Computed values

CdIrSr2 [Cm] by optB88-vdW → formation enthalpy -0.2 eV per atom
ordered SrS0.5Se0.5 [P4/mmm], ε_biax = -2.25% in the (110) plane, all other strains zero by DFT (PBEsol) → strain energy 12.93 meV per atom, ⟨σ_∥⟩ (tension positive) -3.425 GPa
4H-SiC, -1.5% biaxial strain parallel to (10-10) by OFR2 → computed direct band gap 3.348 eV [experiment: unstrained SiC (cubic, F-43m): smallest direct gap 6.0 eV (300 K)]
RhNaRb2I4Br2 [C2/m] by optB88-vdW (remark: doubtful) → hole effective mass m_h* harmonically averaged over directions 2.194 mₑ